{"compound": "monoclinic hafnium(IV) oxide", "system": "F_{O}–Nb_{Hf} complex, charge -1, spin 1/2, on the O site with 3 Hf at a mean 2.08 Å, about C1 symmetry, nucleus: Hf with 7 O at 2.04 to 2.29 Å, 3.31 Å from the atom with the most spin", "method": "r2SCAN on HSE06 geometries", "remark": "this charge is never the stable one", "net spin on the atom (in its Voronoi cell) [electrons]": -0.005}
{"compound": "4H-carborundum", "system": "C_{Si}–P_{Si} complex, 4H polytype, charge 0, spin 1/2, on the quasi-cubic site of Si and the quasi-cubic site of Si, about C1 symmetry, nucleus: C with 1 C at 1.56 Å and 3 Si at 1.89 to 1.95 Å, 1.56 Å from the atom with the most spin", "method": "r2SCAN on HSE06 geometries", "remark": "this charge is never the stable one", "net spin on the atom (in its Voronoi cell) [electrons]": 0.004}